Calculated properties

Ca₄InGa (No. 15); DFT (r2SCAN); site-projected magnetic moment of In: 0.07 Bohr magnetons; site-projected magnetic moment of Ga: 0.12 Bohr magnetons
K₃NaPu₂O₆ (No. 12); DFT (r2SCAN); site-projected magnetic moment of Pu: 3.61 Bohr magnetons